Computed values

r2SCAN+rVV10 with HSE06 band edges predicts that the Cr(110)/Y₂SiO₅(1̄11) interface has a Schottky barrier Φn of 2.47 eV.

r2SCAN with HSE06 band edges gives Hf4CuSi4 on SiGe(001) (remark: this method failed its lab check) a Schottky barrier Φn of 0.47 eV and a Schottky barrier Φp of 0.57 eV.

r2SCAN with HSE06 band edges gives LaRh3 on AlAs(001) (remark: this method failed its lab check) a Schottky barrier Φn of 0.84 eV and a Schottky barrier Φp of 1.15 eV.

r2SCAN with HSE06 band edges predicts that O-terminated diamond(100) with a ScRe₂ overlayer (remark: this method failed its lab check) has a Schottky barrier Φn of 3.44 eV and a Schottky barrier Φp of 1.85 eV.